{"formula": "Ca3NiTcO6", "sg": "R-3c", "xc": "r2SCAN", "remark": "the magnetic order is undecided", "net spin moment [Bohr magnetons per atom]": 0.09}